Calculated properties

| Formula | System | Theory | Remark | Result |
|---|---|---|---|---|
| SiO₂(101) (α-cristobalite, 4.9 single silanols/nm²) | reaction O-AlMeCl* + H2O2 → O-AlCl(OOH)* + CH4 (co-reactant's ligand exchange; following O-H* + AlMe2Cl → O-AlMeCl* + CH4; the grafted Al is bonded to one O and one OH of the surface), in-plane supercell area of 1.63 nm² | r2SCAN+rVV10 | - | highest occupied level of the slab relative to the vacuum level before the reaction -7.32 eV; energy of the slab's lowest unoccupied state relative to the vacuum level before reaction -1.82 eV; highest occupied level of the slab relative to the vacuum level after the reaction and removal of any gaseous product -7.59 eV; lowest unoccupied eigenvalue of the final-state slab (E_vac = 0, any gas-phase product removed) -2.31 eV |
| Si(111), with one H on each top Si atom | etch step (*Si)GeF3 → *SiF + GeF2(g) (GeF2 leaving), 1.15 nm² cell | r2SCAN+rVV10 | its k-points omit Γ, so the gap may be too wide | highest occupied energy level of the slab relative to vacuum after the reaction step and removal of any gaseous product -5.25 eV |
| amorphous Si₃N₄ substrate covered with NH₂ at 4.3 per nm² and NH at 4.3 per nm² | etch step (*N)2(*NH)SiF + HF(g) + HF(g) → (*N)(*NH)SiF2 + *NH + HF(g) (HF breaking the Si-N back bond (to *N), with a second HF as the proton's relay), Si center, neighbors before reaction F (1.61 Å), N (1.70 Å), N (1.78 Å) and N (1.82 Å), scission of the 1.78 Å bond, 1.16 nm² cell | r2SCAN+rVV10 | one patch of a glass that a learned potential made; one site of one small amorphous model; the surface is metastable, as it has a lower form | highest occupied level of the slab relative to the vacuum level before reaction -4.74 eV; slab LUMO energy vs. vacuum before the reaction step -0.89 eV |
| (2×1)-reconstructed Ge(100) surface with each dimer atom capped by a single Br | etch step H(g) → H (on the site's neighbour Ge), with the surface's Ge-Ge parted (the first reaction of H• near the Ge-Ge back bond of (*Ge)2(*GeBr)GeBr), simulation cell of 1.28 nm² | r2SCAN+rVV10 | its k-points omit Γ, so the gap may be too wide | highest occupied level of the slab relative to the vacuum level before reaction -6.04 eV; slab LUMO energy vs. vacuum before the reaction step -4.78 eV |